First-principles data

| Formula | Symmetry | Case | Functional | Calculated band gap [eV] |
|---|---|---|---|---|
| Co3Sn4 | R-3m | on the lattice of Rh3Sn4 | r²SCAN | 0.00 |